DFT results

rev-vdW-DF2 run on an adlayer of CH3O on Co/Si-terminated CoSi(100), 1.17 nm² cell (remark: not checked against measurements; the surface itself rearranges; at best metastable in rev-vdW-DF2; may be far too high, as forms that rebuild the surface were set aside) finished: mean formation energy per adsorbate at 12.8 per nm², referenced to CH4(g), H2O(g) and H2(g) = 1.39 eV